DFT results

We ran LAK on the (100) surface of GeSiO₄ (Pmn2₁) (8.4 Å thick film) and found that its valence band maximum below the vacuum level is 7.31 eV.